Computed values

## zirconium triselenide (0 0 1) surface [#11]
r2SCAN+rVV10 results
surface energy σ: 0.17 J/m^2

## Ca1 Pr2 Sn2 (3 0 1) surface [#127]
DFT (r2SCAN) results
surface energy σ: 0.98 J/m^2

## Cd1 Mg3 S4 (1 1 0) surface [#215]
r2SCAN+rVV10 results
surface energy σ: 0.73 J/m^2

## Be1 P2 Si1 (1 0 2) surface [#122]
r2SCAN+rVV10 results
surface energy σ: 1.42 J/m^2

## Ag1 Ga1 Hg2 Se4 (1 0 1) surface [#121]
DFT (r2SCAN) results
remark: perhaps lowered by a distortion
surface energy σ: 0.23 J/m^2

## Ca1 Ce2 N4 Th1 (1 0 5) surface [#139]
DFT (r2SCAN) results
surface energy σ: 1.05 J/m^2

## brownmillerite barium indate (1 1 0) surface
DFT (r2SCAN) results
remark: may be polar
surface energy σ: 1.28 J/m^2

## Be1 Co1 (3 1 0) surface [#221]
DFT (r2SCAN) results
surface energy σ: 2.44 J/m^2

## Ba1 Cu1 La1 Te3 (1 0 0) surface [#62]
DFT (r2SCAN) results
surface energy σ: 0.44 J/m^2

## Cu2 Ga5 La1 (1 2 1) surface [#71]
DFT (r2SCAN) results
surface energy σ: 0.92 J/m^2

## Sc2AlSi [Amm2], (110) surface
DFT (r2SCAN) results
surface energy σ: 1.37 J/m^2

## Be1 Ge1 Lu1 (0001) surface [#187]
r2SCAN+rVV10 results
surface energy σ: 2.20 J/m^2

## Mn3 Pd7 (3 1 0) surface [#12]
DFT (r2SCAN) results
surface energy σ: 1.69 J/m^2

## LuHgIn [P63mc], (11-20) surface
DFT (r2SCAN) results
surface energy σ: 1.13 J/m^2

## Ba1 Pd2 Sn1 (0 1 1) surface [#62]
DFT (r2SCAN) results
surface energy σ: 0.74 J/m^2

## MgAl2SnAs4 [I-42m], (103) surface
r2SCAN+rVV10 results
surface energy σ: 0.89 J/m^2

## Cu1 Hf4 Si4 (1 1 -2) surface [#12]
DFT (r2SCAN) results
surface energy σ: 1.82 J/m^2

## BiAlTeCl4 [I-4], (112) surface
DFT (r2SCAN) results
surface energy σ: 0.12 J/m^2

## Sr2AgTaO6 [P21/m], (011) surface
DFT (r2SCAN) results
surface energy σ: 1.18 J/m^2

## Cd3 Se1 Te2 (1 0 0) surface [#44]
r2SCAN+rVV10 results
surface energy σ: 0.39 J/m^2

## Tb [R-3m], (01-15) surface
r2SCAN+rVV10 results
surface energy σ: 1.18 J/m^2

## potassium hexafluororuthenate(V) [#166], (01-12) facet
DFT (r2SCAN) results
surface energy σ: 0.16 J/m^2

## P2 S6 Sn1 (0001) surface [#146]
r2SCAN+rVV10 results
surface energy σ: 0.13 J/m^2

## C1 N3 Ta4 (1 0 0) surface [#221]
DFT (r2SCAN) results
surface energy σ: 1.25 J/m^2

## Zr5Sn3B [P63/mcm], (10-10) surface
DFT (r2SCAN) results
surface energy σ: 1.41 J/m^2

## LiRhHfO4 [Imma], (110) surface
DFT (r2SCAN) results
surface energy σ: 1.38 J/m^2

## Mn5Co6Al [Cmmm], (130) surface
DFT (r2SCAN) results
surface energy σ: 2.25 J/m^2

## Ba1 Bi2 Mn2 (10-10) surface [#164]
DFT (r2SCAN) results
surface energy σ: 0.55 J/m^2

## Hg4 Mg1 Te5 (1 0 0) surface [#82]
DFT (r2SCAN) results
surface energy σ: 0.14 J/m^2

## As1 Sc5 Se5 (0 1 0) surface [#12]
r2SCAN+rVV10 results
surface energy σ: 0.64 J/m^2

## Te8 V5 (3 1 -2) surface [#12]
DFT (r2SCAN) results
surface energy σ: 0.51 J/m^2

## Mg3Ta2O8 [I41/a], (100) surface
DFT (r2SCAN) results
surface energy σ: 1.23 J/m^2